DFT results

| crystal | symmetry | theory | result |
|---|---|---|---|
| lithium ruthenium silicide Li2RuSi | P4/nmm | r2SCAN | lowest Drude plasma frequency in any crystal direction 1.20 eV; plasma frequency maximized over polarization directions 3.88 eV; root-mean-square Fermi speed ⟨v_F²⟩^(1/2) 4.50 10⁵ m/s; resistivity–mean free path product 23.8 10⁻¹⁶ Ω m²; best-axis ρλ product 17.1 10⁻¹⁶ Ω m²; resistivity–mean free path product along the least favorable axis 105.6 10⁻¹⁶ Ω m² |
| sodium strontium nickel nitride NaSrNi2N2 | P4/mmm | r2SCAN | lowest Drude plasma frequency in any crystal direction 1.23 eV; plasma frequency maximized over polarization directions 8.30 eV; root-mean-square Fermi speed ⟨v_F²⟩^(1/2) 6.55 10⁵ m/s; resistivity–mean free path product 13.4 10⁻¹⁶ Ω m²; best-axis ρλ product 4.7 10⁻¹⁶ Ω m²; resistivity–mean free path product along the least favorable axis 211.9 10⁻¹⁶ Ω m² |
| barium calcium niobium oxide Ba5Ca3Nb9O27 | R3 | r2SCAN | lowest Drude plasma frequency in any crystal direction 3.63 eV; plasma frequency maximized over polarization directions 3.65 eV; root-mean-square Fermi speed ⟨v_F²⟩^(1/2) 5.56 10⁵ m/s; resistivity–mean free path product 21.2 10⁻¹⁶ Ω m²; best-axis ρλ product 21.2 10⁻¹⁶ Ω m²; resistivity–mean free path product along the least favorable axis 21.2 10⁻¹⁶ Ω m² |
| lanthanum ruthenium silicide LaRu2Si2 | I4/mmm | r2SCAN | lowest Drude plasma frequency in any crystal direction 3.37 eV; plasma frequency maximized over polarization directions 5.49 eV; root-mean-square Fermi speed ⟨v_F²⟩^(1/2) 5.73 10⁵ m/s; resistivity–mean free path product 16.8 10⁻¹⁶ Ω m²; best-axis ρλ product 10.3 10⁻¹⁶ Ω m²; resistivity–mean free path product along the least favorable axis 24.7 10⁻¹⁶ Ω m² |
| Zr2SiSb3 | P21/m | PBEsol | lowest Drude plasma frequency in any crystal direction 1.25 eV; plasma frequency maximized over polarization directions 3.62 eV; root-mean-square Fermi speed ⟨v_F²⟩^(1/2) 5.00 10⁵ m/s; resistivity–mean free path product 31.4 10⁻¹⁶ Ω m²; best-axis ρλ product 20.2 10⁻¹⁶ Ω m²; resistivity–mean free path product along the least favorable axis 133.8 10⁻¹⁶ Ω m² |
| La4Pt2Au intermetallic | I-42d | PBEsol | lowest Drude plasma frequency in any crystal direction 1.72 eV; plasma frequency maximized over polarization directions 1.76 eV; root-mean-square Fermi speed ⟨v_F²⟩^(1/2) 1.55 10⁵ m/s; resistivity–mean free path product 27.7 10⁻¹⁶ Ω m²; best-axis ρλ product 27.5 10⁻¹⁶ Ω m²; resistivity–mean free path product along the least favorable axis 27.8 10⁻¹⁶ Ω m² |
| zirconium monochloride | R-3m | r2SCAN | lowest Drude plasma frequency in any crystal direction 0.10 eV; plasma frequency maximized over polarization directions 1.18 eV; root-mean-square Fermi speed ⟨v_F²⟩^(1/2) 1.85 10⁵ m/s; resistivity–mean free path product 111.5 10⁻¹⁶ Ω m²; best-axis ρλ product 75.0 10⁻¹⁶ Ω m²; degree of current spin polarization (negative when minority-spin dominated) 0.0 % |
| Mg5Ga3 | I4/mcm | r2SCAN | lowest Drude plasma frequency in any crystal direction 5.29 eV; plasma frequency maximized over polarization directions 5.37 eV; root-mean-square Fermi speed ⟨v_F²⟩^(1/2) 8.11 10⁵ m/s; resistivity–mean free path product 15.1 10⁻¹⁶ Ω m²; best-axis ρλ product 15.0 10⁻¹⁶ Ω m²; resistivity–mean free path product along the least favorable axis 15.3 10⁻¹⁶ Ω m² |
| Mg2Pt3Al intermetallic | P4/mmm | r2SCAN | lowest Drude plasma frequency in any crystal direction 5.84 eV; plasma frequency maximized over polarization directions 6.22 eV; root-mean-square Fermi speed ⟨v_F²⟩^(1/2) 8.76 10⁵ m/s; resistivity–mean free path product 14.0 10⁻¹⁶ Ω m²; best-axis ρλ product 13.7 10⁻¹⁶ Ω m²; resistivity–mean free path product along the least favorable axis 14.6 10⁻¹⁶ Ω m² |
| lanthanum technetium phosphide LaTc2P2 | I4/mmm | r2SCAN | lowest Drude plasma frequency in any crystal direction 3.59 eV; plasma frequency maximized over polarization directions 5.05 eV; root-mean-square Fermi speed ⟨v_F²⟩^(1/2) 5.05 10⁵ m/s; resistivity–mean free path product 15.2 10⁻¹⁶ Ω m²; best-axis ρλ product 11.0 10⁻¹⁶ Ω m²; resistivity–mean free path product along the least favorable axis 18.8 10⁻¹⁶ Ω m² |
| Ti2Ga | P63/mmc | r2SCAN | lowest Drude plasma frequency in any crystal direction 2.59 eV; plasma frequency maximized over polarization directions 4.33 eV; root-mean-square Fermi speed ⟨v_F²⟩^(1/2) 2.57 10⁵ m/s; resistivity–mean free path product 12.5 10⁻¹⁶ Ω m²; best-axis ρλ product 7.6 10⁻¹⁶ Ω m²; resistivity–mean free path product along the least favorable axis 18.7 10⁻¹⁶ Ω m² |
| V6CoGa4 | P4/mmm | r2SCAN | lowest Drude plasma frequency in any crystal direction 2.81 eV; plasma frequency maximized over polarization directions 3.61 eV; root-mean-square Fermi speed ⟨v_F²⟩^(1/2) 2.69 10⁵ m/s; resistivity–mean free path product 12.7 10⁻¹⁶ Ω m²; best-axis ρλ product 11.0 10⁻¹⁶ Ω m²; resistivity–mean free path product along the least favorable axis 18.0 10⁻¹⁶ Ω m² |
| SrZnSi | P63/mmc | r2SCAN | lowest Drude plasma frequency in any crystal direction 0.93 eV; plasma frequency maximized over polarization directions 2.04 eV; root-mean-square Fermi speed ⟨v_F²⟩^(1/2) 3.96 10⁵ m/s; resistivity–mean free path product 73.8 10⁻¹⁶ Ω m²; best-axis ρλ product 56.9 10⁻¹⁶ Ω m²; resistivity–mean free path product along the least favorable axis 182.6 10⁻¹⁶ Ω m² |
| nickel aluminum silicide NiAlSi2 | P3m1 | r2SCAN | lowest Drude plasma frequency in any crystal direction 0.14 eV; plasma frequency maximized over polarization directions 5.11 eV; root-mean-square Fermi speed ⟨v_F²⟩^(1/2) 6.41 10⁵ m/s; resistivity–mean free path product 19.5 10⁻¹⁶ Ω m²; best-axis ρλ product 13.0 10⁻¹⁶ Ω m²; degree of current spin polarization (negative when minority-spin dominated) 0.0 % |
| calcium yttrium silicide CaYSi2 | Amm2 | r2SCAN | lowest Drude plasma frequency in any crystal direction 1.45 eV; plasma frequency maximized over polarization directions 4.78 eV; root-mean-square Fermi speed ⟨v_F²⟩^(1/2) 3.98 10⁵ m/s; resistivity–mean free path product 20.3 10⁻¹⁶ Ω m²; best-axis ρλ product 9.7 10⁻¹⁶ Ω m²; resistivity–mean free path product along the least favorable axis 80.7 10⁻¹⁶ Ω m² |
| Sr4AlGe3 | Pmm2 | r2SCAN | lowest Drude plasma frequency in any crystal direction 0.47 eV; plasma frequency maximized over polarization directions 2.94 eV; root-mean-square Fermi speed ⟨v_F²⟩^(1/2) 4.55 10⁵ m/s; resistivity–mean free path product 50.6 10⁻¹⁶ Ω m²; best-axis ρλ product 27.2 10⁻¹⁶ Ω m²; resistivity–mean free path product along the least favorable axis 713.1 10⁻¹⁶ Ω m² |
| copper zirconium telluride CuZr3Te6 | P21/m | PBEsol | lowest Drude plasma frequency in any crystal direction 0.71 eV; plasma frequency maximized over polarization directions 2.70 eV; root-mean-square Fermi speed ⟨v_F²⟩^(1/2) 3.36 10⁵ m/s; resistivity–mean free path product 61.9 10⁻¹⁶ Ω m²; best-axis ρλ product 25.5 10⁻¹⁶ Ω m²; resistivity–mean free path product along the least favorable axis 242.4 10⁻¹⁶ Ω m² |
| neodymium ruthenium rhodium boride NdRu2Rh2B4 | P-4 | PBEsol | lowest Drude plasma frequency in any crystal direction 1.26 eV; plasma frequency maximized over polarization directions 3.49 eV; root-mean-square Fermi speed ⟨v_F²⟩^(1/2) 1.99 10⁵ m/s; resistivity–mean free path product 22.4 10⁻¹⁶ Ω m²; best-axis ρλ product 10.5 10⁻¹⁶ Ω m²; resistivity–mean free path product along the least favorable axis 51.0 10⁻¹⁶ Ω m² |
| CaRh2P2 | I4/mmm | r2SCAN | lowest Drude plasma frequency in any crystal direction 2.41 eV; plasma frequency maximized over polarization directions 3.88 eV; root-mean-square Fermi speed ⟨v_F²⟩^(1/2) 2.87 10⁵ m/s; resistivity–mean free path product 20.6 10⁻¹⁶ Ω m²; best-axis ρλ product 13.0 10⁻¹⁶ Ω m²; resistivity–mean free path product along the least favorable axis 29.0 10⁻¹⁶ Ω m² |
| nickel indium tin sulfide Ni3InSnS2 | R-3m | r2SCAN | lowest Drude plasma frequency in any crystal direction 2.48 eV; plasma frequency maximized over polarization directions 4.36 eV; root-mean-square Fermi speed ⟨v_F²⟩^(1/2) 4.64 10⁵ m/s; resistivity–mean free path product 16.0 10⁻¹⁶ Ω m²; best-axis ρλ product 12.6 10⁻¹⁶ Ω m²; resistivity–mean free path product along the least favorable axis 35.7 10⁻¹⁶ Ω m² |
| LiNiGa2 intermetallic | Fm-3m | PBE | lowest Drude plasma frequency in any crystal direction 6.95 eV; plasma frequency maximized over polarization directions 6.95 eV; root-mean-square Fermi speed ⟨v_F²⟩^(1/2) 9.65 10⁵ m/s; resistivity–mean free path product 10.1 10⁻¹⁶ Ω m²; best-axis ρλ product 10.1 10⁻¹⁶ Ω m²; resistivity–mean free path product along the least favorable axis 10.1 10⁻¹⁶ Ω m² |